Within DFT-LDA, hexagonal Ti4AlC3 (P63/mmc, no. 194) is found to have a shear modulus of 151 GPa and a Young's modulus of 360 GPa.
Within DFT (r2SCAN), wurtz-stannite Cu2HgSiS4 is found to have a shear modulus of 30 GPa and a Young's modulus of 81 GPa.
Within r2SCAN+rVV10, hexagonal Al3BC3 (P63/mmc, no. 194) is found to have a shear modulus of 60 GPa and a Young's modulus of 160 GPa. When Al3BC3 (phase not stated) is measured, the shear modulus is 64 GPa (ceramic) and the Young's modulus is 163 GPa (ceramic).
Within DFT (r2SCAN), orthorhombic RbCu2VS4 (Ama2, no. 40) is found to have a shear modulus of 13 GPa and a Young's modulus of 33 GPa.
orthorhombic Y2Cu3Ga5 (Ibam, no. 72) was studied in DFT (r2SCAN), where its shear modulus equals 49 GPa and its Young's modulus equals 126 GPa.
Within r2SCAN+rVV10, Mo2N (I41/amd) is found to have a shear modulus of 99 GPa and a Young's modulus of 270 GPa. Experiment gives Mo2N (fcc, Fm-3m) a Young's modulus of 401 GPa (film, nanoindentation).
cubic Ni2ZrSn (Fm-3m, no. 225) was studied in DFT (r2SCAN), where its shear modulus equals 54 GPa and its Young's modulus equals 147 GPa.
Within DFT (PBEsol), orthorhombic Hf3GaN (Cmcm, no. 63) is found to have a shear modulus of 102 GPa and a Young's modulus of 255 GPa.